Simulation summary

HSE06 on r2SCAN geometries gives an O atom (bonded to 1 In and 2 Ga at 1.86 to 2.16 Å) (the lower in coupling of 2 such) in amorphous In-Ga-Zn-O (In:Ga:Zn = 1:2:1) (melt-quench model no. 4, without defects) (remark: such values missed their lab check; a learned potential made the glass) a ¹⁷O quadrupolar coupling constant C_Q of 5.98 MHz.
r2SCAN+rVV10 predicts that the reaction RuO4 → RuO3* + O* at a full inhibitor layer of methanethiol (bound by MeSH → CH3S* + ½ H2; 6.1 per nm²), less one molecule per cell, on pristine Cu(111) (1.48 nm² supercell) (remark: not checked against measurements; an unconfirmed saddle; the inhibitors move aside, over an unknown barrier) has a transition-state level, with the zero of energy at the separated reactants of -2.35 eV, an activation barrier relative to the adsorbed state of 0.67 eV and a shift of the transition-state energy by the inhibitor, inhibited less uninhibited surface, each at its best site of 0.46 eV.
r2SCAN+rVV10 gives the polar Pca2₁ phase of Hf₀.₇₅Zr₀.₂₅O₂ with 12.5 cat.% Al and compensating vacancies on 3.12% of O sites (stress-free, Hf₂₁Zr₇Al₄O₆₂ SQS supercell, one configuration) a volume/cation of 33.00 Å³ and an average polar anion displacement relative to the fluorite structure of 0.195 Å.
optB88-vdW//r2SCAN+rVV10 predicts that the reaction HfCl4 → HfCl3* + Cl* at a full inhibitor layer of trichloro(propyl)silane (bound by Si(nPr)Cl3 → SiC3H7* + 3 Cl*; 1.3 per nm²) on pristine W(110) (1.48 nm² supercell) (remark: not checked against measurements; the inhibitors move aside, over an unknown barrier) has a reaction energy to the adsorbed products, relative to the separated reactants of -1.95 eV.
HSE06 on r2SCAN geometries predicts that an O atom (bonded to 2 Ga and 1 Zn; 2.66 Å from the defect) at an O vacancy (charge 0; the missing O was bonded to 2 Ga and 2 Zn; nearest metals Ga at 1.2 Å, Zn at 1.8 Å, Zn at 1.9 Å, Ga at 2.6 Å and Ga at 2.9 Å) in amorphous InGaZnO4 of low density (5.53 g/cm³) (remark: such values missed their lab check; a learned potential made the glass) has a ¹⁷O quadrupolar coupling constant C_Q of 5.27 MHz.
rev-vdW-DF2//r2SCAN+rVV10 predicts that a fluorinated rutile SnO₂ (110) facet (initially 4.7 bridging and 4.7 terminal F/nm²) at a surface uptake of 3.1 HF/nm² (1.29 nm² surface cell) (remark: a rebuilt layer, which a real surface needn't reach; sensitive to the slab's thickness) has a vacuum level shift relative to the unmodified surface, referenced to the electrostatic potential deep in the slab of -0.08 eV.
ωB97X-D3(BJ) gives gaseous In(OH2)⁺ (singlet, cation of: aquaindium) a r(In-O) of 2.467 Å.
RPBE gives Zn substituting for Si at the (110) twin boundary in MnP-type NiSi (one solute atom per 0.68 nm²) (remark: not checked against measurements) an impurity segregation energy at the most favourable site with respect to a substitutional lattice site in bulk NiSi (negative = exothermic) of -0.32 eV.